Calculated properties

With PBEsol on r2SCAN+rVV10 geometries, we obtain for a free-standing (100) film of 6 cation layers cut from polar orthorhombic (Pca21) HfO2 (polar axis c, 1×2 cell, bare, doped with 1 Nb for Hf and 1 N for O per 51 Å² cell, dopants in the second cation layer) (remark: not checked against measurements; the doped film is only metastable) an E_sol(Nb), monoclinic NbON consumed, monoclinic HfO2 released of 0.396 eV per Nb and a vacuum-level offset of the doped film minus that of the undoped film (dopant-side face relative to the opposite face) of -0.16 eV.
With one-shot HSE06 on r2SCAN+rVV10 orbitals and geometries, we obtain for a substrate-free ZrO2 film with a thickness of 6 cation layers, cut parallel to the (100) plane of the polar Pca21 crystal (polar axis c, 1×2 cell, bare, doped with 1 Nb for Zr and 1 N for O per 51 Å² cell, dopants in the middle layers) (remark: not checked against measurements; the doped film is only metastable) an E_sol(Nb), monoclinic NbON consumed, monoclinic ZrO2 released of 0.509 eV per Nb.